compound	space group	method	remark	result
RuRhPt6	C2/m, No. 12	DFT (r2SCAN)	metallic, and in good metals electrons carry most of the heat	bulk over shear modulus 2.74; longitudinal sound speed 4.49 km/s; transverse sound speed 2.22 km/s; mean sound speed 2.49 km/s; Debye temperature 302 K; minimum lattice thermal conductivity 0.82 W/(m K)
La5Tl3	I4/mcm, No. 140	DFT (r2SCAN)	-	mean Bader basin volume (La) 28.5 Å³; mean Bader basin volume (Tl) 41.2 Å³